DFT results

At the r2SCAN level, HfOsSi (P4/nmm, no. 129) shows a magnetic moment per atom of 0.00 μB/atom.
At the r2SCAN level, Au4In2AlSn3 (P3m1) shows a magnetic moment per atom of 0.00 μB/atom.
At the r²SCAN+rVV10 level, Ge4SnTe5 (I4/mmm, no. 139) shows a magnetic moment per atom of 0.00 μB/atom.
According to r2SCAN, AgCuO6Ru2 (Immm, no. 71) has a magnetic moment per atom of 0.30 μB/atom.
At the PBE level, GaIr2Zr (P6_3/mmc, no. 194) shows a magnetic moment per atom of 0.00 μB/atom.
According to r²SCAN+rVV10, Bi2F3MnO3 (P2_1, no. 4) (remark: the magnetic order is undecided) has a magnetic moment per atom of 0.44 μB/atom.
At the r²SCAN+rVV10 level, K3PaSe4 (Cmcm, no. 63) shows a magnetic moment per atom of 0.00 μB/atom.
At the r2SCAN level, Cs2LiP2Y (P-4m2, no. 115) shows a magnetic moment per atom of 0.00 μB/atom.
According to r2SCAN, F4Zr (P2_1/c, no. 14) has a magnetic moment per atom of 0.00 μB/atom.
At the r2SCAN level, RbLa2Ti2NbO10 (P4mm) shows a magnetic moment per atom of 0.00 μB/atom.
According to r²SCAN+U, NiO6Os2 (R3, no. 146) has a magnetic moment per atom of 0.22 μB/atom.
According to r2SCAN, Fe2KLiO4 (Ama2, no. 40) has a magnetic moment per atom of 0.00 μB/atom.
According to r2SCAN, BiBrLa4O4 (C2/c, no. 15) has a magnetic moment per atom of 0.00 μB/atom.
According to r²SCANh, Al3LiP4Zn (P-4m2, no. 115) has a magnetic moment per atom of 0.00 μB/atom.
According to r2SCAN, BaIn2Mg2N4 (P-3m1, no. 164) has a magnetic moment per atom of 0.00 μB/atom.
According to PBE, La2LuO6Y (P2_1/c, no. 14) has a magnetic moment per atom of 0.00 μB/atom.
At the r²SCAN+U level, Fe3O6V (C2/c, no. 15) shows a magnetic moment per atom of 0.20 μB/atom.
At the r2SCAN level, K4Au2Te (Cmmm) shows a magnetic moment per atom of 0.00 μB/atom.
According to r²SCAN+U, Li11Mn5O18Sb (Fdd2, no. 43) (remark: the magnetic order is undecided) has a magnetic moment per atom of 0.43 μB/atom.
According to r²SCAN+rVV10, Be3KLi2P3 (P-31m, no. 162) has a magnetic moment per atom of 0.00 μB/atom.
According to vdW-DF-cx, HNbSe2 (P6_3/mmc, no. 194) has a magnetic moment per atom of 0.00 μB/atom.
At the r²SCAN+rVV10 level, NNi4O11Rb2 (P3m1, no. 156) shows a magnetic moment per atom of 0.05 μB/atom.
According to r2SCAN, BaCdV2O6 (Fm-3m) has a magnetic moment per atom of 0.20 μB/atom.
According to r²SCAN+D4, LiOH·2H2O (Pm) has a magnetic moment per atom of 0.00 μB/atom.